Simulation summary

Ni<sub>4</sub>Pd<sub>3</sub>In<sub>3</sub> (P2/m) by HISS → cell volume per atom 15.7 Å³ per atom
WNb2S4Se2 (P3m1) by GFN1-xTB (tight binding) (remark: doubtful: it relaxed to a cell whose proportions differ from the given one's by over 8%) → cell volume per atom 17.4 Å³ per atom
C7H3F2N (P21/m), at 1.5 GPa by GW (G0W0 from PBEsol) → calculated bandgap 5.70 eV
SnSi<sub>5</sub>C<sub>6</sub> (R3), uniaxial strain ∥ [0001]: -3% by r²SCAN → cell parameter a 5.484 Å, c-axis length 15.07 Å, crystallographic density D<sub>x</sub> 4.205 g cm⁻³, mean nearest-neighbour distance 1.885 Å, shortest Si–neighbor distance in the first coordination shell 1.851 Å, maximum distance from Si to its first-shell neighbors 1.955 Å
Bi<sub>8</sub>Te<sub>3</sub> (R-3m) by r²SCAN → cell parameter a 4.500 Å, c-axis length 68.07 Å, crystallographic density D<sub>x</sub> 8.575 g cm⁻³, mean nearest-neighbour distance 3.093 Å, shortest Bi–neighbor distance in the first coordination shell 3.060 Å, maximum distance from Bi to its first-shell neighbors 3.280 Å
AlIn3Ge4O14 (R-3m) by MS-PBEl → calculated smallest direct gap 2.142 eV
YScCu<sub>2</sub>O<sub>4</sub> (P-3m1), -1.2% equibiaxial strain in (0001) by GGA-PBEsol → calculated smallest direct gap 2.477 eV
CoFeBi<sub>2</sub>O<sub>8</sub> (Cmmm) by GGA-PBEsol → density of states within about 0.4 eV of the Fermi energy 0.481 states/eV per atom, spin polarisation near the Fermi level -47.31 %, largest local spin magnetic moment μ<sub>spin</sub> 1.974 Bohr magnetons
Y<sub>2</sub>Ni<sub>4</sub>InSi<sub>3</sub> (P-4m2) by r²SCAN → calculated bandgap 0.00 eV
C10H12Cl2AuN4O2 (P-1) by GGA-PBEsol (remark: doubtful: a missing or small moment may come from starting with too little spin, or none) → density of states within about 0.4 eV of the Fermi energy 0.089 states/eV per atom
MgAg<sub>2</sub>MnO<sub>4</sub> (P2/m), -1.5% equibiaxial strain in (001) by GGA-PBEsol → largest local spin magnetic moment μ<sub>spin</sub> 2.504 Bohr magnetons, E<sub>strained</sub> − E<sub>unstrained</sub> 4.318 meV per atom, mean biaxial stress (tension positive) -4.086 GPa
TiCoRhSi (Cmmm), +1% equibiaxial strain in (001) by PET-OMat-S (machine-learned potential) → cell volume per atom 13.0 Å³ per atom
WCo<sub>2</sub> (Fd-3m), collinear AFM, moments changing sign from one (001) plane to the next by TM (remark: doubtful: the run may have ended in a false, metastable or unconverged electronic or spin state) → density of states within about 0.2 eV of the Fermi energy 1.555 states/eV per atom, spin polarisation near the Fermi level -12.83 %, largest local spin magnetic moment μ<sub>spin</sub> 0.283 Bohr magnetons
Sc4RhCo3 (P4/mmm) by WC → density of states within about 0.2 eV of the Fermi energy 0.487 states/eV per atom
Al<sub>3</sub>BNAs<sub>3</sub> (Cm) by r²SCAN → calculated bandgap 0.00 eV
ordered NaZnSb<sub>0.5</sub>As<sub>0.5</sub> (P-4m2) by GGA-PBEsol → heat of formation -0.18 eV atom⁻¹